First-principles data

Ac4Br4SSe3 (I-42m) | DFT-PBEsol | electron effective mass: 0.54 electron masses
CsRbIn2Br6 (Cm) | DFT-PBEsol | electron effective mass: 1.11 electron masses
Cu2Ga2STe3 (C2) | DFT-r2SCAN | electron effective mass: 0.10 electron masses
Br3F2HI3Sc3 (Cm) | vdW-DF2 (remark: doubtful) | electron effective mass: 1.38 electron masses
BrCs2HfI5 (I4mm) | DFT-PBEsol (remark: doubtful) | electron effective mass: 0.94 electron masses
BiLi2SbTe4 (P2/m) | TASK (remark: doubtful) | electron effective mass: 0.23 electron masses
CuGaMg2Se4 (I-42m) | DFT (LDA) | electron effective mass: 0.12 electron masses
ordered ZnIn0.5Ga1.5O4 (R-3m) | DFT (LDA) | electron effective mass: 0.23 electron masses